{"compound": "an O vacancy near the interface of amorphous Al2O3 on monolayer MoS2", "system": "1.5 Å into the amorphous Al2O3 from interface 1, total charge +1, reaction: H in the O vacancy → the vacancy + H on a nearby anion", "method": "r2SCAN+rVV10 + harmonic transition-state theory", "remark": "one path at one site in one model; only H's modes are counted; no tunnelling; not checked against measurements", "hydrogen/deuterium rate ratio of the forward reaction at 125 °C": 1.7, "hydrogen/deuterium rate ratio of the forward reaction at 400 °C": 1.5, "hydrogen-to-deuterium isotope effect on the backward reaction rate at 125 °C": 4.1, "hydrogen-to-deuterium isotope effect on the backward reaction rate at 400 °C": 2.5}
{"compound": "a Si dangling bond (backed by two Ge and one O) near the interface of HfO2/SiO2 on Si0.75Ge0.25(001) strained to Si", "system": "0.4 Å into the Si0.75Ge0.25 from interface 4, the lower (001) face of Si0.75Ge0.25 against SiO2, total charge 0, reaction: Si-F + H2O → Si-OH + HF", "method": "r2SCAN + harmonic transition-state theory", "remark": "one path at one site in one model; only H's modes are counted; no tunnelling; not checked against measurements", "hydrogen/deuterium rate ratio of the forward reaction at 125 °C": 3.7, "hydrogen/deuterium rate ratio of the forward reaction at 400 °C": 2.4, "hydrogen-to-deuterium isotope effect on the backward reaction rate at 125 °C": 2.3, "hydrogen-to-deuterium isotope effect on the backward reaction rate at 400 °C": 1.8}
{"compound": "a regular O atom near the interface of amorphous Al2O3 on amorphous InGaZnO4", "system": "3.9 Å into the amorphous InGaZnO4 from interface 2, total charge +1, reaction: O-H → H on another O, sought towards the channel's middle", "method": "r2SCAN + harmonic transition-state theory", "remark": "one path at one site in one model; may include a change elsewhere in the stack; the reactants have a lower arrangement; only H's modes are counted, with one too many at the saddle; no tunnelling; not checked against measurements", "hydrogen/deuterium rate ratio of the forward reaction at 125 °C": 1.9, "hydrogen/deuterium rate ratio of the forward reaction at 400 °C": 1.4}
{"compound": "an O vacancy near the interface of amorphous HfO2 on amorphous InGa3Zn2O8", "system": "2.5 Å into the amorphous InGa3Zn2O8 from interface 1, total charge +2, reaction: H in the O vacancy + H on a nearby anion → the vacancy + H2", "method": "r2SCAN + harmonic transition-state theory", "remark": "one path at one site in one model; only H's modes are counted; no tunnelling; not checked against measurements", "hydrogen/deuterium rate ratio of the forward reaction at 125 °C": 3.1, "hydrogen/deuterium rate ratio of the forward reaction at 400 °C": 2.2, "hydrogen-to-deuterium isotope effect on the backward reaction rate at 125 °C": 2.0, "hydrogen-to-deuterium isotope effect on the backward reaction rate at 400 °C": 1.9}
{"compound": "an O vacancy near the interface of amorphous SiO2 on amorphous InGaZnO4", "system": "6.4 Å into the amorphous InGaZnO4 from interface 1, total charge +2, reaction: H in the O vacancy + H on a nearby anion → the vacancy + H2", "method": "r2SCAN + harmonic transition-state theory", "remark": "one path at one site in one model; the reactants have a lower arrangement; only H's modes are counted, with one too many at the saddle; no tunnelling; not checked against measurements", "hydrogen/deuterium rate ratio of the forward reaction at 125 °C": 1.9, "hydrogen/deuterium rate ratio of the forward reaction at 400 °C": 1.3}
{"compound": "near-interfacial oxygen vacancy in the SiO2/Si(001) system", "system": "0.0 Å into the Si from interface 1, total charge +1, reaction: Si-H-Si → Si-Si + H on a nearby anion", "method": "r2SCAN + harmonic transition-state theory", "remark": "one path at one site in one model; more than one step, with one saddle converged; only H's modes are counted; no tunnelling; not checked against measurements", "hydrogen/deuterium rate ratio of the forward reaction at 125 °C": 2.8, "hydrogen/deuterium rate ratio of the forward reaction at 400 °C": 1.9, "hydrogen-to-deuterium isotope effect on the backward reaction rate at 125 °C": 4.8, "hydrogen-to-deuterium isotope effect on the backward reaction rate at 400 °C": 2.5}
{"compound": "Si dangling bond backed by three Si atoms near the interface of SiO2 on Si0.75Ge0.25(001) under strain to Si", "system": "0.8 Å into the Si0.75Ge0.25 from interface 2, total charge +1, reaction: Si-H + H on an anion → bare Si + H2", "method": "r2SCAN + harmonic transition-state theory", "remark": "one path at one site in one model; the H2 is bound to the site; the reactants have a lower arrangement; only H's modes are counted; no tunnelling; the same calculation in HSE06 missed its lab check", "hydrogen/deuterium rate ratio of the forward reaction at 125 °C": 2.9, "hydrogen/deuterium rate ratio of the forward reaction at 400 °C": 2.0}
{"compound": "an O vacancy near the interface of Al2O3 on cation-terminated In0.5Ga0.5As(001)", "system": "5.8 Å into the amorphous Al2O3 from interface 1, the upper cation-terminated (001) face of In0.5Ga0.5As against Al2O3, total charge +2, reaction: H in the O vacancy + H on a nearby anion → the vacancy + H2", "method": "r2SCAN + harmonic transition-state theory", "remark": "one path at one site in one model; only H's modes are counted, with one too many at the saddle; no tunnelling; not checked against measurements", "hydrogen/deuterium rate ratio of the forward reaction at 125 °C": 1.2, "hydrogen/deuterium rate ratio of the forward reaction at 400 °C": 1.0}